Computed values

Compound; Space group; Case; Method; Remark; Ionization potential [eV]
orthorhombic Ag2SnS2Te; No. 36; (100) surface, 12.3 Å film; LDA; -; 5.42
orthorhombic Lu2S2Te; No. 71; (010) surface, 7.8 Å film; r2SCAN+D3(BJ)-ATM+SOC; -; 5.51
monoclinic GdO2; No. 12; (010) surface, 3.9 Å film; r2SCAN; -; 4.82
tetragonal Al2AsBi; No. 122; (110) surface, 10.6 Å film; r2SCAN; -; 5.01
AuCuF6; R-3; (11-20) surface, 10.6 Å film; rVV10; -; 8.65
orthorhombic CsLi2Sb; No. 59; (100) surface, 4.8 Å film; r2SCAN; -; 2.74
rhombohedral AcOH; No. 166; (10-10) surface, 7.2 Å film; HSE06; -; 5.01
rhombohedral RbSbTe2; No. 160; (11-20) surface, 4.4 Å film; PBEsol; -; 4.12
monoclinic ScInGa2N4; No. 12; (010) surface, 6.3 Å film; LDA; -; 4.71
triclinic Pb7S2Se2Te3; No. 2; (110) surface, 8.5 Å film; HISS+SOC; -; 5.13
AgGeSiP3; Cm; (010) surface, 3.8 Å film; r2SCAN; -; 5.43
monoclinic Ga5P2As2Sb; No. 5; (100) surface, 17.9 Å film; HSE06; -; 5.10
rhombohedral Ca2AuO2Br; No. 166; (11-20) surface, 9.4 Å film; WC; -; 3.99
monoclinic TaMoSe4; No. 8; nanosheet, 1 layer; r2SCAN+D3(BJ); -; 5.56
monoclinic InGa4P4As; No. 8; (010) surface, 7.9 Å film; r2SCAN; -; 5.50
monoclinic LaBS3; No. 11; (100) surface, 10.0 Å film; LDA; -; 5.87
CdZnSSe; Pm; (010) surface, 6.0 Å film; PBEsol; -; 5.97
monoclinic MgCdZn2Se4; No. 8; (010) surface, 4.1 Å film; r2SCAN; -; 6.18
MgSnN2; Pna21; (100) surface, 14.8 Å film; HSE06; -; 5.31
monoclinic ZrTeS4; No. 10; nanosheet, 3 layers; HISS+SOC; -; 6.43
trigonal Ga2SeS; No. 164; nanosheet, 1 layer; r2SCAN+D3(BJ); doubtful; 6.16
ZrP2O6F2; -; neutral O-site vacancy in a sheet, 33-atom cell; HSE06; doubtful; 8.31
monoclinic InGa2Al3P6; No. 5; (100) surface, 5.9 Å film; PBEsol; -; 5.66
tetragonal BaGeP2; No. 122; (110) surface, 10.2 Å film; r2SCAN; -; 4.24
trigonal Ga3Al2SbN3As3; No. 157; (10-10) surface, 5.1 Å film; r2SCAN; -; 4.63
ZrTiSnS6; -; neutral Sn-on-Ti antisite in a sheet, 36-atom cell; LDA; -; 6.59
trigonal SrCaZn2Si2; No. 164; (11-20) surface, 10.5 Å film; r2SCAN; -; 3.59
hexagonal potassium bismuthide; No. 194; (0001) surface, 5.4 Å film; HISS+SOC; -; 2.20
SrZnBiH; P3m1; (11-20) surface, 6.7 Å film; r2SCAN+D4; -; 4.32
tetragonal Ga5As2Sb3; No. 119; (100) surface, 6.3 Å film; r2SCAN+rVV10; -; 4.78
AgBS2; -; (100) film, about 13 Å thick (on the ordered crystal's own axes); r2SCAN; -; 5.91
rhombohedral KBiSTe; No. 160; (11-20) surface, 4.3 Å film; HSE06; -; 4.92